[r2SCAN] Sc2MoC2Cl [P63/mmc]: atomic volume = 13.5 A^3/atom
[r2SCAN] LuY4Co4Al3 [#63]: enthalpy of formation = -0.29 eV per atom
[r2SCAN] Ga2GeO5 [Pnma]: incompressibility = 146 GPa
[r2SCAN] NiPSe [#61]: rigidity modulus = 57 GPa, Young's modulus (Y) = 146 GPa
[r2SCAN] Pd5ZnI [#123], face: (0 0 1): area-averaged γ of the equilibrium crystal shape (ECS) = 0.70 J m⁻², dominant facet family's share of the equilibrium crystal shape (ECS) area = 45 %, flatness of the Wulff construction = 2.01, elongation ratio of the Wulff shape = 1, Wulff shape sphericity Ψ = 0.85, 5 nm particle formation energy = -0.057 eV per atom
[a learned potential, on slabs that it relaxed and DFT didn't] VCoAs [#62]: area-weighted surface energy of the Wulff shape (MLIP-relaxed slabs, no DFT relaxation) = 2.06 J m⁻², Wulff area fraction of the main facet family from slabs relaxed with a machine-learning potential but not with DFT = 33 %, Wulff shape flatness (MLIP-relaxed slabs, no DFT relaxation) = 1.04, equilibrium crystal shape (ECS) elongation from MLFF-relaxed slabs without DFT relaxation = 1.06, Wulff particle sphericity Ψ (surface slabs relaxed by a machine-learning force field, not DFT) = 0.95
[r2SCAN] NaSr3SiS3 [#217]: atomic volume = 26.9 A^3/atom
[r2SCAN] ScAlSF4(110) surface [#123]: surface formation energy = 0.75 J m⁻²
[r2SCAN+D4] Hg3TeSe2 [#5]: shallow-donor binding energy in the hydrogenic effective-mass approximation = 22.4 meV, orbit radius of a donor electron in the hydrogenic model = 14.3 Å, ε_static (point-charge screening) = 22.9
[r2SCAN+rVV10] Na2Sr5Ca4Sn3O4 [Cmmm]: theoretical density = 4.13 g/cm3, decomposition energy (negative if stable) = 78 meV atom⁻¹, crystal binding energy relative to isolated atoms = 4.10 eV per atom, total density of states (TDOS) at EF = 0.02 per eV per atom
[the study of doping limits (r2SCAN, against HSE06's band edges)] InGaO3 [#33]: n-type doping limit below the CBM = -1.24 eV, p-type dopability limit above the valence band edge = 1.57 eV
[r2SCAN] Ti3Mo2Tc2(071) surface [#63]: WF = 3.66 eV
[r2SCAN+D4] Sc2TaS6(11-2) surface [#12]: surface formation energy = 0.23 J m⁻²
[the study of doping limits (r2SCAN+rVV10, against HSE06's band edges)] WBTe3 [#164]: p-type dopability limit above the valence band edge = -1.06 eV, n-type doping limit below the CBM = -0.27 eV
[r2SCAN] Al5Si [Cmmm]: magnetic moment = 0.00 Bohr magnetons per atom
[r2SCAN] LiMg2Al2PTe4 [C2]: magnetic moment = 0.00 Bohr magnetons per atom
[r2SCAN+rVV10] MgInF3 [Pm-3m]: atomic volume = 13.3 A^3/atom
[r2SCAN+rVV10] Cd4S3Br2(001) surface [#119]: valence band maximum below the vacuum level = 7.15 eV
[r2SCAN] YTcSi2 [Cmcm], (010) surface: surface formation energy = 1.45 J m⁻²
[an optimally tuned hybrid (PBE-based)] ZnGa2GeN4 [I-42m]: tuned short-range Hartree–Fock exchange fraction = 21.1 %, spread Ω of the Wannier function used in the optimal tuning = 1.60 Å²
[r2SCAN+rVV10] Sn7Ge24TcTe32(10-11) surface [#160]: surface formation energy = 0.37 J m⁻²
[HSE06] Sr3LuScO6 [#167]: calculated minimum vertical gap between the valence and conduction bands = 5.40 eV, calculated band gap including spin-orbit coupling = 5.36 eV
[r2SCAN] K2ZnH4 [#62]: EST (hole) = 0.78 eV, depth of the hole polaron level = 2.11 eV
[r2SCAN+U] Nd2NiO4 [#71] (remark: 4f levels left out): calculated minimum vertical gap between the valence and conduction bands = 1.89 eV
[r2SCAN] Li4CuGa2SbS8 [P-42m], (102) surface (remark: may be polar): surface formation energy = 0.54 J m⁻²
[LDA] Mg3Cu2(221) surface [#213]: surface formation energy = 1.09 J m⁻²
[optB86b-vdW] BiO(NO3) [P-1]: atomic volume = 13.9 A^3/atom
[r2SCAN+U+rVV10] Pb2Mn3O8(100) surface [#12]: valence band maximum below the vacuum level = 5.06 eV
[r2SCAN+rVV10] KIn2 [#74]: theoretical density = 4.78 g/cm3, decomposition energy (negative if stable) = -5 meV atom⁻¹, crystal binding energy relative to isolated atoms = 2.33 eV per atom, total density of states (TDOS) at EF = 0.62 per eV per atom
[r2SCAN] Nd2Ni2Sn [#71]: theoretical density = 8.16 g/cm3, decomposition energy (negative if stable) = 39 meV atom⁻¹, total density of states (TDOS) at EF = 0.65 per eV per atom
[r2SCAN] Zr2N2Te [#164]: atomic volume = 16.8 A^3/atom
[r2SCAN+U+rVV10] CsGd3Cu2O6 [#166]: rigidity modulus = 34 GPa, Young's modulus (Y) = 91 GPa